| Formula | Case | Theory | Remark | Result |
|---|---|---|---|---|
| Si(111), with one Cl on each top Si atom | etch step (*Si)3SiCl + H2O(g) + H2O(g) → (*Si)3Si(OH) + HCl(g) + H2O(g) (H2O replacing Cl, with a second H2O as the proton's relay), 1.15 nm² cell | transition-state theory on rev-vdW-DF2//r2SCAN+rVV10 | r2SCAN+rVV10 missed its lab check on barriers | log10 of the rate constant of crossing the barrier in s⁻¹ (from the adsorbed state, 25 °C) -4.6; log10 of the rate constant of crossing the barrier in s⁻¹ (from the adsorbed state, 250 °C) 1.6; log10 of the rate constant of crossing the barrier in s⁻¹ (from the adsorbed state, 600 °C) 4.9 |
| H-covered Si(001)-2×1 | reaction GaCl3(g) + H* → GaCl2* + HCl(g) (exchange with a surface group; the two bonds swap partners) at a surface Ge atom next to Ge, 2.36 nm² cell | transition-state theory on r2SCAN+rVV10 | not checked against measurements | log10 of the rate constant of crossing the barrier in s⁻¹ (from the adsorbed state, 800 °C) 8.3; log10 of the rate constant of crossing the barrier in s⁻¹ (from the adsorbed state, 1000 °C) 9.1 |
| α-cristobalite SiO2(101) with 4.9 NH2 per nm² | reaction N-H* + AlCl3 → N-AlCl2* + HCl (first ligand exchange), 1.63 nm² cell | transition-state theory on ωB97M-V//r2SCAN+rVV10 with a CCSD(T) cluster correction | r2SCAN+rVV10 missed its lab check on barriers; a higher saddle may lie on the way; the products lie above the transition state; the surface is metastable, as it has a lower form | log10 of the rate constant of crossing the barrier in s⁻¹ (from the adsorbed state, 100 °C) -4.0; log10 of the rate constant of crossing the barrier in s⁻¹ (from the adsorbed state, 200 °C) -0.7; log10 of the rate constant of crossing the barrier in s⁻¹ (from the adsorbed state, 300 °C) 1.5; log10 of the rate constant of crossing the barrier in s⁻¹ (from the adsorbed state, 400 °C) 3.0 |